| Crystal | Symmetry | System | Method | Calculated widest gap near the Fermi level [eV] | Calculated gap between filled and empty levels [eV] | lab value |
|---|---|---|---|---|---|---|
| lanthanum chromium oxide | No. 167 | Co incorporated on the Cr sublattice (CoCr), 1 out of 6 | DFT (PBE) | 0.553 | 0.538 | undoped LaCrO3 (Pnma): band gap 3.21 eV (powder) |